Computed values

Calculations on In3Se4 (P-3m1, trigonal) with r²SCAN+rVV10, from the optical spectrum yield an intraband plasma energy ħω_p of 2.15 eV.
Calculations on SrTa2O6 (Pnma) with DFT-r2SCAN yield a B0 of 137 GPa.
Calculations on LiBa2UO4N (P4/mmm) with DFT-r2SCAN yield a volume of 16.4 Å3/atom.
Calculations on ordered In2.5Ga0.5O4 (F-43m, cubic) with r²SCAN+rVV10, for the best-conducting or the mean polarisation yield an energy of the first plasmon for the polarisation of highest conductivity or averaged over polarisations of 1.86 eV.
With r²SCAN+rVV10, we obtain for Zr2Te3 (R-3) a calculated VBM–CBM gap of 0.00 eV.
With DFT-r2SCAN, we obtain for BiSbTe2Se (R3m) an E_form of -0.26 eV/atom.
Calculations on NbGeSb (P4/nmm, tetragonal) (spin-orbit: if heavy) with the bands' velocities (r²SCAN, with PBEsol's spin-orbit correction) yield an unscreened plasma frequency (r2SCAN, spin-orbit corrected where applicable) of 1.95 eV.
With phonons at Γ and the response to a field (r²SCAN+rVV10), we obtain for AgAuGaAlTe4 (I-4, tetragonal) (temperature: 600, bands: hse06, carriers: holes, doping: 19) a static dielectric constant used in AMSET of 13.3 and a polar phonon effective energy ħω_eff of 12 meV.